NiAs-type scandium monotelluride
functional: r2SCAN+rVV10
width of the energy window where the principal components of Re ε differ in sign: 0.00 eV
C*: 7
L*: 54.8
a* (redness/greenness): 7
yellowness (b*): -3
smallest principal value of ħω_p: 2.76 eV

tetragonal HfTaN [P4/nmm, No. 129]
functional: DFT-r2SCAN
width of the energy window where the principal components of Re ε differ in sign: 0.00 eV
C*: 18
L*: 77.5
a* (redness/greenness): -1
yellowness (b*): 18
smallest principal value of ħω_p: 5.11 eV